Simulation summary

## Ti2W2Co2NiPt (Cmmm), +0.5% biaxial strain in the (001) plane
r2SCAN results
distance from platinum to the furthest atom in its first coordination sphere: 2.799 Å
ε_zz (z normal to the (001) plane): -0.686 %

## intermetallic Ca3PtCu (P21/m)
v2-sregTM results
DOS within ~0.2 eV of E_F: 0.439 states/eV per atom

## In2Al4As5Sb (P3m1)
PBEsol results
electron effective mass: 0.05 m_0

## intermetallic HfPdNiAl (F-43m)
r2SCAN results
cell volume per atom: 15.1 Å³/atom

## intermetallic YLu5Ru4Ni2 (I4/mmm)
BEEF-vdW results
DOS within ~0.4 eV of E_F: 0.583 states/eV per atom

## intermetallic TaW6Nb (P4/mmm)
HSE06 results
wavenumber of the lowest-lying optical phonon at the Brillouin zone centre (negative if imaginary): 130.7 cm⁻¹

## Ti7Mo6 (R-3m)
SevenNet-l3i5 (machine-learned potential) results
wavenumber of the lowest-lying optical phonon at the Brillouin zone centre (negative if imaginary): 69.88 cm⁻¹

## Pd8TeSe (C2), +2% biaxial strain in the (001) plane, other dimensions held
r2SCAN results
DOS within ~0.2 eV of E_F: 0.647 states/eV per atom
strain-induced change in total energy: 10.45 meV/atom
mean in-plane stress σ_∥ (positive = tensile): 4.817 GPa

## In6MoO12 (indium molybdenum oxide) (R-3)
PBEsol results
shear modulus (VRH average): 62.51 GPa
modulus of elasticity (Hill average): 166.2 GPa
elastic stiffness c11: 230.8 GPa
elastic stiffness c12: 123.7 GPa
elastic stiffness c13: 120.6 GPa

## Ga2O3 (gallium oxide) (Cmcm), on the lattice of Al2O3
PBEsol results
reciprocal of the direction-averaged inverse hole effective mass: 1.461 m_0

## Zr2MnS4 (Fd-3m), spins ferromagnetic
r2SCAN results
remark: doubtful: it includes the strain energy of another functional's geometry
formation energy from the elements: -1.61 eV atom⁻¹

## ScAl3BN5 (R3m)
HSE06 results
mass per unit volume: 3.346 g/cm^3
mean nearest-neighbour (NN) spacing: 1.810 Å
length of lattice vector a: 3.064 Å
c lattice constant: 37.86 Å
average distance from the Sc site to its 4 nearest neighbors: 2.025 Å

## Na3SbTe4 (Cmmm)
PET-MAD-S 1.6 (machine-learned potential) results
remark: doubtful: it relaxed to a cell whose proportions differ from the given one's by over 8%; without LO-TO splitting
highest optical phonon frequency at Γ: 178 cm⁻¹

## BaLuCuTe3 (Cmcm)
PBEsol results
formation energy from the elements: -1.19 eV atom⁻¹

## Ti3Nb3Ge4 (titanium niobium germanide) (Amm2)
BEEF-vdW results
cell volume per atom: 16.5 Å³/atom

## In2Al3As3Sb2 (Imm2)
PET-OMat-S (machine-learned potential) results
cell volume per atom: 28.4 Å³/atom